With band alignment (HSE06, as a correction to r²SCAN+rVV10), we obtain for a (110) slab of chalcopyrite CdSiAs2 [I-42d] (against: TiO2) a HSE06 conduction band offset at the most stable surface relative to rutile TiO2 of 1.13 eV, a HSE06 valence band offset E_v(rutile TiO2) − E_v(material) of -3.01 eV and a HSE06 minimum band offset relative to rutile TiO2 of -3.01 eV.
With band alignment (HSE06, as a correction to r²SCAN+rVV10), we obtain for the (112) surface of RbTlPdI4 [P4/mmm] (against: TiO2) (remark: about 1.2 eV more on a face of like energy) a HSE06 conduction band offset at the most stable surface relative to rutile TiO2 of 0.32 eV.
Calculations on the (10-10) surface of Rb2KRh2I9 [P-3m1] (against: TiO2) with band alignment (HSE06, as a correction to r²SCAN+rVV10) (remark: about 0.5 eV less on a face of like energy; the crystal distorts in a learned potential) yield a HSE06 conduction band offset at the most stable surface relative to rutile TiO2 of 0.84 eV.